When tetragonal Ca2ClFAt2 (P-4m2) is calculated with rev-vdW-DF2 (remark: doubtful: the cell and its end members may not have kept one structure), the energy of mixing from CaFAt and CaClAt in the P4/nmm structure is 96.76 meV/atom.